Q: What does r2SCAN with spin-orbit coupling give for rhombohedral ZnInAsTe (No. 160)?
A: The coefficient of the k-linear term in the conduction-band-edge spin splitting calculated with r2SCAN is 0.751 eV Å, the Rashba contribution to the spin texture at the conduction band edge (r2SCAN) is 100 %, the proportion of conduction band edge spin polarization along one axis, r2SCAN meta-GGA is 50 %, the r²SCAN-calculated overall uniaxial share of spin polarisation at the conduction band edge is 50 % and the valley splitting energy at the top of the valence band with the r2SCAN meta-GGA is 0.000 meV.

Q: What does r2SCAN with spin-orbit coupling give for orthorhombic MgHg<sub>2</sub>Te<sub>3</sub> (No. 44)?
A: The coefficient of the k-linear term in the conduction-band-edge spin splitting calculated with r2SCAN is 0.29 eV Å, the Rashba contribution to the spin texture at the conduction band edge (r2SCAN) is 100 %, the proportion of conduction band edge spin polarization along one axis, r2SCAN meta-GGA is 55 %, the r²SCAN-calculated overall uniaxial share of spin polarisation at the conduction band edge is 55 % and the valley splitting energy at the top of the valence band with the r2SCAN meta-GGA is 0.000 meV.